When a substitutional Ta impurity at a lattice site 2.5 Å beneath the (110) surface of Cu is calculated with rev-vdW-DF2 (remark: this method missed its lab check on pure metals), the substitution energy (Ta taken from solid Ta, Cu returned to solid Cu) is 1.00 eV and the segregation energy (from the like site 3.7 Å deep, negative if this site is favored) is -0.19 eV.